{"compound": "LiMnSb", "space_group": "P4/nmm, no. 129", "system": "neutral Sb antisite on the Mn site, 24-atom cell, chemical potentials of the pure elements", "method": "AM05", "remark": "doubtful: it includes the strain energy of another functional's geometry", "E_form [eV]": 0.73}